## Nb₂LaRb₂O₇ [Cmcm]
r2SCAN, from the Fermi surface results
average Drude plasma frequency: 2.37 eV